- TcCl2F2 in P-421m, No. 113: DFT-r2SCAN spin polarisation of a current along its best direction 0.0 %, largest altermagnetic splitting 0.00 eV, mean altermagnetic splitting 0.000 eV, lead of the best altermagnetic order over the best other -2.4 meV per magnetic atom
- wurtzite MnTe in P63mc: r2SCAN+rVV10 spin polarisation of a current along its best direction 0.0 %, largest altermagnetic splitting 0.00 eV, mean altermagnetic splitting 0.000 eV, lead of the best altermagnetic order over the best other -29.8 meV per magnetic atom